1. MgHg2F6 in P42/mnm: r2SCAN meta-GGA electron band mass 0.47 mₑ
2. monoclinic C₅H₅Br₃GaN in P2₁/c: r²SCAN+rVV10 electron band mass 15.00 mₑ
3. CdTi(SO4)3 in R3c: r2SCAN meta-GGA electron band mass 6.60 mₑ
4. MnGa2PoO8 in Cmmm: r2SCAN meta-GGA electron band mass 0.38 mₑ
5. KTlZrS3 in P21/m: r²SCAN+rVV10 electron band mass 1.10 mₑ
6. rhombohedral LiC₃O₃N₃H₃Cl in R3m: r²SCAN+rVV10 electron band mass 3.80 mₑ
7. PtC10N2H10Cl2 in P-1: r²SCAN+rVV10 electron band mass 1.40 mₑ
8. monoclinic B2 Ba2 Mg1 S6 in C2/m: r2SCAN meta-GGA electron band mass 0.80 mₑ
9. KTb(CO3)2 in C2/c: r2SCAN meta-GGA electron band mass 1.30 mₑ
10. NaMn(SO4)2 in P-1: r²SCAN+U electron band mass 10.00 mₑ
11. LiAlF4 in P21/c: r2SCAN meta-GGA electron band mass 0.62 mₑ
12. Pb4SnS5 in I4/mmm: r²SCAN+rVV10 electron band mass 0.17 mₑ
13. rhombohedral Ba1 C4 Ca3 O12 in R32: r2SCAN meta-GGA electron band mass 1.60 mₑ
14. MgMn6(PO4)6 in P1: r²SCAN+U electron band mass 9.50 mₑ
15. weberite-type Ag₂MgCrF₇ in Imma: r²SCAN+U electron band mass 0.64 mₑ
16. Ag2HfF7 in C2/c: r2SCAN meta-GGA electron band mass 4.90 mₑ
17. Ca3YAs3 in P213: r2SCAN meta-GGA electron band mass 2.60 mₑ
18. monoclinic C₄HN₇O₃ in P2₁/c: r²SCAN+rVV10 electron band mass 6.50 mₑ
19. Sr2MnN3 in Cmce: r2SCAN meta-GGA electron band mass 1.80 mₑ
20. tetragonal sodium calcium niobium fluoride Na₂CaNbF₈ in I-4m2: r2SCAN meta-GGA electron band mass 17.00 mₑ
21. cubic nickel titanium fluoride NiTiF₆ in Fm-3m: r²SCAN+U electron band mass 34.00 mₑ
22. triclinic S1 Sb1 Se1 Tl1 in P-1: r²SCAN+rVV10 electron band mass 0.34 mₑ
23. monoclinic thallium beryllium gallium bromide TlBeGaBr₄ in P2₁/m: r²SCAN+rVV10 electron band mass 0.57 mₑ
24. tetragonal Br1 Se2 Tl5 in I4/mcm: r²SCAN+rVV10 electron band mass 0.24 mₑ
25. rhombohedral yttrium palladium bromide Y₇PdBr₁₂ in R-3: r²SCAN+rVV10 electron band mass 1.50 mₑ
26. trigonal sodium actinium beryllium hydride NaAcBe₂H₈ in P-3: r2SCAN meta-GGA electron band mass 2.40 mₑ
27. triclinic rubidium potassium iron oxide RbKFeO₃ in P-1: r²SCAN+U electron band mass 3.90 mₑ
28. orthorhombic Au2 Rb2 S1 Se1 in Amm2: r²SCAN+rVV10 electron band mass 0.42 mₑ
29. CdInAsS in R3m: r²SCAN+rVV10 electron band mass 0.07 mₑ
30. triclinic C₁₇H₁₄N₂O in P-1: r²SCAN+rVV10 electron band mass 5.00 mₑ
31. tetragonal silver tantalum fluoride AgTaF₆ in P4₂/mcm: r2SCAN meta-GGA electron band mass 1.20 mₑ
32. hexagonal lithium barium phosphide LiBaP in P6₃/mmc: r²SCAN+rVV10 electron band mass 0.45 mₑ